{"formula": "As1 Ca1 P2", "sg": "P-1", "xc": "r2SCAN meta-GGA", "cell volume per atom [Å³/atom]": 21.3}
{"formula": "Ga2VO4", "sg": "Imma", "xc": "r2SCAN+U+rVV10", "cell volume per atom [Å³/atom]": 10.4}
{"formula": "Si1 Te1", "sg": "R-3m", "xc": "optB86b-vdW", "cell volume per atom [Å³/atom]": 25.7}
{"formula": "Mo2 O6 V1", "sg": "P4_2/mnm", "xc": "r2SCAN+U", "cell volume per atom [Å³/atom]": 11.0}